Calculated properties

Within r2SCAN meta-GGA, Mg substituting for Mo at the (112)[1-10] symmetric tilt grain boundary in C11b MoSi2 (substituting on the most compressed Mo site, one solute atom per 0.82 nm²) (remark: not checked against measurements) is found to have an E_seg vs. substitutional solute in bulk MoSi2 (E_seg < 0: segregation favored) of -0.55 eV.